Simulation summary

a-SiO2 with OH coverage of 4.1 nm⁻², C atom (in C11H24HfN3; bonded to 3 H and N; one of 6 alike) of reacted HfCp(NMe2)3 (turned into C11H24HfN3 (with H from the slab, on O)), at a coverage of 0.69/nm² by r²SCAN+rVV10 (remark: one small patch, and a learned potential made the glass; the surface is metastable, as it has a lower form; other products may be lower) => d(C–H) 1.10 Å, d(C–N) 1.46 Å, height h above the top non-H atom of the adsorbate-free slab 0.2 Å
Ru(0001), with a quarter layer of O in hcp hollows (2×2), C atom (in C6H6Mo; bonded to H, 2 C and Mo; one of 6 alike) of reacted Mo(C6H6)2 (split into C6H6Mo (on O and Ru) and C6H6 (with no bond to the surface)), coverage 0.99 per nm² by r²SCAN+rVV10 (remark: other products may be lower) => d(C–H) 1.08 Å, bond length d(C-C) 1.42 Å, d(C–Mo) 2.30 Å, height h above the top non-H atom of the adsorbate-free slab 2.5 Å